Simulation summary

crystal  space group  functional  E$_{mix}$ (ref. AgFeRh$_4$Al$_2$ and AgFeRh$_4$Ga$_2$, both P4/mmm) [meV/atom]  VRH Poisson's ratio  longitudinal sound speed in the polycrystalline material [km/s]  transverse sound velocity v$_t$ of the polycrystalline aggregate [km/s]  θ$_D$ from elastic constants [K]
AgFeRh$_4$AlGa  #119  PBEsol  -0.968  0.342  5.500  2.695  376.6